Task: estimate the r2SCAN+U+rVV10 shifted to the HSE06 gap result for TlCaMnBr5 (No. 15).
Answer: photon energy at which the direct absorption coefficient reaches 1 μm⁻¹ 4.95 eV, theoretical E_onset − Eg 0.05 eV, photon energy at which the direct absorption coefficient reaches 10 μm⁻¹ 5.21 eV, 589 nm absorption coefficient due to k-conserving transitions 0.00 per μm and maximum theoretical PV efficiency for a 0.5-micrometer-thick absorber (direct absorption only) 0.0 %

Q: What does r2SCAN meta-GGA give for MgScZr2N4 (No. 74)?
A: The ε2^inter(3 eV) is 2.9 and the ε2^inter(5 eV) is 3.4.

Task: estimate the r2SCAN meta-GGA result for BaPd2InSi (P4/nmm).
Answer: modulus of elasticity in shear 19.3 GPa, Young's modulus 53.6 GPa, Poisson's ratio σ 0.39, theoretical density 7.46 g/cm³, bulk modulus B 81.1 GPa and A^U 1.9

Q: What does r2SCAN meta-GGA give for Mg4Ag2In3 (No. 2)?
A: The resistivity × MFP, worst axis is 13.9 ×10⁻¹⁶ Ω m².